compound & system & theory & remark & result \\
\hline
silicon substituted for carbon near the interface of SiO$_2$ with the (1$\bar{1}$00) face of 4H-SiC & 0.7 Å into the 4H-SiC from interface 1, at a site bonded to 4 Si & HSE06 & one site in one model; one charge is only metastable; includes a wider rearrangement of the stack; this method missed its lab check & E$_t$ − E$_v$ (+3/+2), a-SiO$_2$ 1.88 eV; energy from the +3/+2 transition level up to the amorphous SiO$_2$ CBM 5.59 eV \\
Zn_Si near the interface of an a-SiO$_2$ layer on a-InGaZnO$_4$ (model #2) & 1.6 Å into the amorphous SiO2 from interface 2, at a site bonded to 4 O & HSE06 & one site in one model; includes a wider rearrangement of the stack; involves a charge at which the stack's own anions bond to each other; not converged with the cell's size; this method missed its lab check & E$_t$ − E$_v$ (+1/-2), a-SiO$_2$ 2.18 eV; energy from the +1/-2 transition level up to the amorphous SiO$_2$ CBM 5.30 eV \\